Pd at the symmetric [1-100] tilt grain boundary with (11-21) boundary plane in hcp Ru (one impurity atom per 0.84 nm²) was studied in r2SCAN meta-GGA (remark: not checked against measurements; the host has moments that may be an artifact), where its free surface segregation energy E_seg (bulk Ru substitutional reference, as-cleaved solute site, exothermic negative) equals -1.39 eV.